First-principles data

1. Bi2SbSe3 (P-3m1): rSCAN (remark: doubtful: it includes the strain energy of another functional's geometry) formation enthalpy -0.09 eV atom⁻¹
2. antifluorite K2ReBr6: SevenNet-l3i5 (machine-learned potential) (remark: not the ground state) formation enthalpy -1.08 eV atom⁻¹ [measured: formation enthalpy -1036 kJ/mol (single crystal, 298 K)]
3. MnFePtNi (P3m1): revPBE (remark: doubtful: it includes the strain energy of another functional's geometry) formation enthalpy 0.07 eV atom⁻¹
4. Fe9Pt2Ge (Cmmm): DFT (PBE) formation enthalpy -0.08 eV atom⁻¹
5. Nb2TiVO8 (Pmmm): DFT (PBEsol) formation enthalpy -2.71 eV atom⁻¹
6. ordered Mg0.5Hg0.5S (R3m): PET-MAD-S 1.6 (machine-learned potential) formation enthalpy -0.94 eV atom⁻¹
7. Ga3AlB2N6 (Cm): PET-MAD-S 1.6+D3(BJ) (machine-learned potential) formation enthalpy -0.50 eV atom⁻¹
8. alpha-Sr2VO4 (I4/mmm): DFT (PBE) (remark: doubtful: it includes the strain energy of another functional's geometry) formation enthalpy -2.75 eV atom⁻¹